Calculations on thermal ALD of Ru on Ru(10-11) from Ru(CH2CHCHCH2)(PhEt), then H2O (doses: 10 Pa for 2 s then 100 Pa for 10 s, with 5 s purges, PhEt: ethylbenzene) with a mean-field microkinetic model on optB88-vdW//rev-vdW-DF2 (worse than guessing on published processes) (remark: this model missed its lab check; the precursor already loosens a ligand as it lands; the model has no sink for the precursor's carbon, so any that stays limits growth; no growth of Ru, with solid C favoured; that may be false, as this functional puts deposition too far uphill) yield a net per-cycle Ru growth at 100 °C of 0.00 atoms/nm².

Calculations on thermal ALD of RuAl on Al-terminated RuAl(100) from Ru(chd)(CO)3, then Al(CH3)2Cl, then H2 (doses: 10 Pa for 2 s then 100 Pa for 10 s then 100 Pa for 10 s, with 5 s purges, chd: 1,3-cyclohexadiene) with a mean-field microkinetic model on r2SCAN+rVV10//rev-vdW-DF2 (worse than guessing on published processes) (remark: this model missed its lab check; growth from the precursor alone may be false; the model has no sink for the precursor's carbon, so any that stays limits growth; the cycles deposit an excess of the co-reactant's metal, with solid Al2O3 favoured; the co-reactant alone keeps depositing its own metal) yield a net per-cycle Ru growth at 400 °C of 0.0089 atoms/nm².